Simulation summary

RhZn2Ga (space group P63/mmc), (0001) surface, 15.8 Å film by LDA => electronic density of states near the Fermi level (within about 0.2 eV) 0.471 states/eV per atom
Rh3In (space group I4/mmm) by r2SCAN => electronic density of states near the Fermi level (within about 0.2 eV) 0.959 states/eV per atom, mean Fermi speed 1.986 10⁵ m/s
KRuTeO6(11-20) (space group P312), 5.2 Å film by PBEsol (remark: not the ground state; doubtful: the run may have ended in a false, metastable or unconverged electronic or spin state) => electronic density of states near the Fermi level (within about 0.2 eV) 0.622 states/eV per atom
Pd4Ni, (001) film, about 9 Å thick ({100} on the underlying cubic axes), with Pt for the outermost Pd by PBEsol => electronic density of states near the Fermi level (within about 0.2 eV) 1.745 states/eV per atom, spin polarisation near the Fermi level -27.44 %, maximum spin magnetic moment on a single atom 0.888 Bohr magnetons
HfNbSnS6 (space group P312), two-dimensional structure, 2 layers by r²SCAN+D3(BJ) => electronic density of states near the Fermi level (within about 0.2 eV) 0.235 states/eV per atom
NbNi (space group P4/mmm), (101) surface, 13.2 Å film by PBEsol => electronic density of states near the Fermi level (within about 0.2 eV) 1.070 states/eV per atom
MnFeAs (space group P-62m), (10-10) surface, 16.1 Å film by r²SCAN+rVV10 => electronic density of states near the Fermi level (within about 0.2 eV) 0.367 states/eV per atom, spin polarisation near the Fermi level 30.69 %, maximum spin magnetic moment on a single atom 3.752 Bohr magnetons
CaAgCuSi2(100) (space group I-4m2), 8.2 Å film by PBEsol => electronic density of states near the Fermi level (within about 0.2 eV) 0.350 states/eV per atom
HfAu5 (space group C2/m) by PBEsol => electronic density of states near the Fermi level (within about 0.2 eV) 0.433 states/eV per atom
SrPdAuAs2(100) (space group P4/nmm), 4.5 Å film by HSE06 (remark: doubtful) => electronic density of states near the Fermi level (within about 0.2 eV) 0.275 states/eV per atom
Fe5Co3 (space group I4/mmm), (100) surface, 7.9 Å film by WC => electronic density of states near the Fermi level (within about 0.2 eV) 0.783 states/eV per atom, spin polarisation near the Fermi level -59.19 %, maximum spin magnetic moment on a single atom 2.755 Bohr magnetons
Zr2Pt2Ga(010) (space group C2/c), 5.6 Å film by HSE06 => electronic density of states near the Fermi level (within about 0.2 eV) 0.545 states/eV per atom